DFT results

formula  space group  theory  result  lab value
ordered Ti1.5Hf1.5V  Immm  DFT (r2SCAN)  atomic volume 18.0 Å^3/atom  -
ordered Ba0.5Sr0.5Tl2Se2  P2/m  r²SCAN+rVV10  atomic volume 32.3 Å^3/atom  -
AgCu2Ru5  Cm  hybrid DFT (HSE06)  calculated energy band gap 0.00 eV  -
stannite copper zinc germanium sulfide  -  hybrid DFT (HSE06)  calculated energy band gap 1.77 eV  band gap 2.25 eV (stannite, 300 K, direct)